Simulation summary

Within GLLB-SC, orthorhombic PbH3Cl (space group No. 36) (1 GPa) is found to have a mean electron effective mass of 0.48 electron masses.
Within r2SCAN+rVV10, orthorhombic yttrium scandium indium nitride Y2ScInN4 (space group No. 47) is found to have a mean electron effective mass of 0.26 electron masses.
Within SCAN+rVV10, trigonal ordered Cs0.5K2.5As (space group No. 156) is found to have a mean electron effective mass of 0.16 electron masses.
tetragonal vanadium niobium oxide VNbO5 (space group No. 129) was studied in LDA (remark: doubtful: it relaxed to a cell whose proportions differ from the given one's by over 8%), where its mean electron effective mass equals 1.43 electron masses.
Within PBEsol, monoclinic potassium bismuth niobium oxide KBi2NbO6 (space group No. 12) (remark: doubtful) is found to have a mean electron effective mass of 1.41 electron masses.
In2BAl5N8 (space group Cm) was studied in r2SCAN, where its mean electron effective mass equals 0.28 electron masses.
triclinic CuGaClBr3 (space group No. 1) was studied in PBEsol, where its mean electron effective mass equals 0.41 electron masses.
Within rSCAN, BeHgCdS3 (space group Imm2) is found to have a mean electron effective mass of 0.18 electron masses.
Within optB88-vdW+U, monoclinic copper bismuth oxide CuBi3O6 (space group No. 10) (remark: doubtful) is found to have a mean electron effective mass of 2.04 electron masses.
Within r2SCAN, tetragonal ordered CdS0.5Te0.5 (space group No. 122) is found to have a mean electron effective mass of 0.11 electron masses.
Within r2SCAN, cubic CsTlNaYCl6 (space group No. 216) (remark: doubtful) is found to have a mean electron effective mass of 0.62 electron masses.
Within r2SCAN, orthorhombic K3NbO2SeS (space group No. 35) is found to have a mean electron effective mass of 1.40 electron masses.
C3H7PO2 (space group P-1) (at 1 GPa) was studied in r2SCAN+D3(BJ) (remark: doubtful), where its mean electron effective mass equals 4.52 electron masses.
Within PBEsol, wurtz-kesterite Ag2ZnSiS4 (3 GPa) is found to have a mean electron effective mass of 0.20 electron masses.
Within HSE06, monoclinic Cu2SnSeS2 (space group No. 9) is found to have a mean electron effective mass of 0.10 electron masses.
GaAl7P2As6 (space group Pm) (-1% biaxial strain in the (100) plane) was studied in LDA, where its mean electron effective mass equals 0.32 electron masses.
Within PBEsol+D3(BJ), triclinic C22H2F10O2Se3 (space group No. 2) (remark: doubtful) is found to have a mean electron effective mass of 8.22 electron masses.
Within r2SCAN, triclinic C6H17SbN2O5 (space group No. 2) is found to have a mean electron effective mass of 1.17 electron masses.
Within WC, MgCd2Se3 (space group P3m1) (on the lattice of MgCd2S3) is found to have a mean electron effective mass of 0.11 electron masses.
Within PBEsol, orthorhombic Hf2TiSiO8 (space group No. 35) (-3% (001) biaxial strain, out-of-plane dimension fixed) (remark: doubtful) is found to have a mean electron effective mass of 1.50 electron masses.
cubic magnesium tin oxide Mg6SnO8 (space group No. 225) was studied in optB88-vdW, where its mean electron effective mass equals 0.35 electron masses.
Within TASK, Ge6SnSi3C6 (space group Pm) (+2% biaxial strain in the (001) plane, other dimensions held) is found to have a mean electron effective mass of 0.24 electron masses.
triclinic C12H14N4O6Zn (space group No. 2) (2 GPa) was studied in SG4, where its mean electron effective mass equals 1.63 electron masses.
Within HSE06+D3, monoclinic CAsF5N2OTe2 (space group No. 14) is found to have a mean electron effective mass of 3.62 electron masses.
cubic ordered CdTe0.75Se0.25 (space group No. 215) ((001) plane strained biaxially by +1.6%) was studied in r2SCAN, where its mean electron effective mass equals 0.09 electron masses.
monoclinic Cs2HgPo2 (space group No. 12) was studied in PBEsol, where its mean electron effective mass equals 0.26 electron masses.
Within r2SCAN+D3(BJ), hexagonal Rn (space group No. 194) is found to have a mean electron effective mass of 0.32 electron masses.
hemusite (Cu6SnMoS8) (2 GPa) was studied in PBEsol, where its mean electron effective mass equals 0.16 electron masses.
orthorhombic cesium potassium rubidium oxide Cs3KRb2O6 (space group No. 44) was studied in r2SCAN, where its mean electron effective mass equals 0.62 electron masses.
Within r2SCAN, tetragonal potassium niobium oxide KNbO3 (space group No. 99) (shear strain of +5.4% between the [110] and [001] directions) (remark: doubtful: the cells may differ in a second way, such as a distortion that only some of them made, so their differences needn't come from the stated change) is found to have a mean electron effective mass of 0.56 electron masses.
Within r2SCAN+rVV10, H2Ca2O3 (space group P-3m1) (+0.8% uniaxial strain along [11-20]) is found to have a mean electron effective mass of 0.52 electron masses.
Within PBEsol, LiS (space group P63/mmc) (+4.5% biaxial strain in the (0001) plane) is found to have a mean electron effective mass of 0.73 electron masses.